Calculations on ScNi3B2 (space group Imma) with r²SCAN yield an absorptive part of the interband relative permittivity at 0.5 eV of 54, an absorptive part of the interband relative permittivity at 0.75 eV of 36, an absorptive part of the interband relative permittivity at 1 eV of 31, an absorptive part of the interband relative permittivity at 1.25 eV of 30, an absorptive part of the interband relative permittivity at 1.5 eV of 25 and an absorptive part of the interband relative permittivity at 2 eV of 15.

With r²SCAN, we obtain for BaMgAl3 (space group I-4m2) an absorptive part of the interband relative permittivity at 3 eV of 18 and an absorptive part of the interband relative permittivity at 5 eV of 3.6.

Calculations on Ca3ScSe4 (space group P4/mmm) with r²SCAN yield an absorptive part of the interband relative permittivity at 3 eV of 0.27 and an absorptive part of the interband relative permittivity at 5 eV of 7.2.

Calculations on Sr3Pd3Ga8 (space group C2/m) with r²SCAN yield an absorptive part of the interband relative permittivity at 0.5 eV of 77, an absorptive part of the interband relative permittivity at 0.75 eV of 57, an absorptive part of the interband relative permittivity at 1 eV of 46, an absorptive part of the interband relative permittivity at 1.25 eV of 39, an absorptive part of the interband relative permittivity at 1.5 eV of 28 and an absorptive part of the interband relative permittivity at 2 eV of 23.

With r²SCAN, we obtain for Y5ZrP6 (space group C2/m) an absorptive part of the interband relative permittivity at 0.5 eV of 3.1, an absorptive part of the interband relative permittivity at 0.75 eV of 0.89, an absorptive part of the interband relative permittivity at 1 eV of 0.94, an absorptive part of the interband relative permittivity at 1.25 eV of 5.1, an absorptive part of the interband relative permittivity at 1.5 eV of 7.0 and an absorptive part of the interband relative permittivity at 2 eV of 10.

With r²SCAN, we obtain for CdMo6Se8 (space group R-3) an absorptive part of the interband relative permittivity at 3 eV of 15 and an absorptive part of the interband relative permittivity at 5 eV of 12.

With r²SCAN, we obtain for Zr2NbZn6 (space group P6/mmm) an absorptive part of the interband relative permittivity at 3 eV of 11 and an absorptive part of the interband relative permittivity at 5 eV of 12.

Calculations on Zr3NbN4 (space group R-3m) with r²SCAN yield an absorptive part of the interband relative permittivity at 3 eV of 1.6 and an absorptive part of the interband relative permittivity at 5 eV of 4.1.

With r²SCAN, we obtain for Sc6PdP2Se3 (space group C2/m) an absorptive part of the interband relative permittivity at 3 eV of 8.4 and an absorptive part of the interband relative permittivity at 5 eV of 9.6.

With r²SCAN, we obtain for Sc4NiCu2Ag (space group R-3m) an absorptive part of the interband relative permittivity at 3 eV of 8.6 and an absorptive part of the interband relative permittivity at 5 eV of 7.1.

Calculations on Cu3SnSe3S (space group Cm) with r²SCAN yield an absorptive part of the interband relative permittivity at 3 eV of 4.1 and an absorptive part of the interband relative permittivity at 5 eV of 8.3.

With r²SCAN, we obtain for LaPt4CuGa2 (space group R-3m) an absorptive part of the interband relative permittivity at 3 eV of 12 and an absorptive part of the interband relative permittivity at 5 eV of 6.8.

With r²SCAN, we obtain for NiCuAuZn (space group Pmmm) an absorptive part of the interband relative permittivity at 3 eV of 11 and an absorptive part of the interband relative permittivity at 5 eV of 6.0.

With r²SCAN, we obtain for MgAg3 (space group I4/mmm) an absorptive part of the interband relative permittivity at 0.5 eV of 40, an absorptive part of the interband relative permittivity at 0.75 eV of 14, an absorptive part of the interband relative permittivity at 1 eV of 5.2, an absorptive part of the interband relative permittivity at 1.25 eV of 2.7, an absorptive part of the interband relative permittivity at 1.5 eV of 1.6 and an absorptive part of the interband relative permittivity at 2 eV of 0.74.

With r²SCAN, we obtain for Sr2PtGeN (space group P21/m) an absorptive part of the interband relative permittivity at 0.5 eV of 42, an absorptive part of the interband relative permittivity at 0.75 eV of 21, an absorptive part of the interband relative permittivity at 1 eV of 13, an absorptive part of the interband relative permittivity at 1.25 eV of 6.3, an absorptive part of the interband relative permittivity at 1.5 eV of 3.1 and an absorptive part of the interband relative permittivity at 2 eV of 1.6.

Calculations on Nb15Mo (space group Cmmm) with r²SCAN yield an absorptive part of the interband relative permittivity at 0.5 eV of 55, an absorptive part of the interband relative permittivity at 0.75 eV of 16, an absorptive part of the interband relative permittivity at 1 eV of 11, an absorptive part of the interband relative permittivity at 1.25 eV of 13, an absorptive part of the interband relative permittivity at 1.5 eV of 16 and an absorptive part of the interband relative permittivity at 2 eV of 20.

With r2SCAN+rVV10, we obtain for Ta2CSb2 (space group R-3m) an absorptive part of the interband relative permittivity at 0.5 eV of 27, an absorptive part of the interband relative permittivity at 0.75 eV of 44, an absorptive part of the interband relative permittivity at 1 eV of 32, an absorptive part of the interband relative permittivity at 1.25 eV of 24, an absorptive part of the interband relative permittivity at 1.5 eV of 15 and an absorptive part of the interband relative permittivity at 2 eV of 20.

With r²SCAN, we obtain for ZrTi2Ru3 (space group P4/mmm) an absorptive part of the interband relative permittivity at 0.5 eV of 23, an absorptive part of the interband relative permittivity at 0.75 eV of 27, an absorptive part of the interband relative permittivity at 1 eV of 22, an absorptive part of the interband relative permittivity at 1.25 eV of 21, an absorptive part of the interband relative permittivity at 1.5 eV of 21 and an absorptive part of the interband relative permittivity at 2 eV of 34.

Calculations on RuPdAl2 (space group Fm-3m) with r²SCAN yield an absorptive part of the interband relative permittivity at 3 eV of 9.0 and an absorptive part of the interband relative permittivity at 5 eV of 6.0.

With r²SCAN, we obtain for Na2ZrOsO6 (space group Fm-3m) an absorptive part of the interband relative permittivity at 3 eV of 8.3 and an absorptive part of the interband relative permittivity at 5 eV of 2.1.

With r²SCAN, we obtain for Ca2MgIn8 (space group P4/mmm) an absorptive part of the interband relative permittivity at 3 eV of 5.9 and an absorptive part of the interband relative permittivity at 5 eV of 3.9.

Calculations on Ba2Mg3Pt2 (space group C2/m) with r²SCAN yield an absorptive part of the interband relative permittivity at 3 eV of 8.1 and an absorptive part of the interband relative permittivity at 5 eV of 4.1.

Calculations on MgV6Ge6 (space group P6/mmm) with r²SCAN yield an absorptive part of the interband relative permittivity at 3 eV of 12 and an absorptive part of the interband relative permittivity at 5 eV of 17.

Calculations on Sc6Ru5Sn (space group Immm) with r²SCAN yield an absorptive part of the interband relative permittivity at 0.5 eV of 88, an absorptive part of the interband relative permittivity at 0.75 eV of 66, an absorptive part of the interband relative permittivity at 1 eV of 32, an absorptive part of the interband relative permittivity at 1.25 eV of 24, an absorptive part of the interband relative permittivity at 1.5 eV of 20 and an absorptive part of the interband relative permittivity at 2 eV of 14.